Computed values

TlBiTe2 (R-3m), Ni on Bi's site by r2SCAN+rVV10 with HSE06 band edges (remark: further charges may be stable) => unpaired electron number in the q = -1 state 2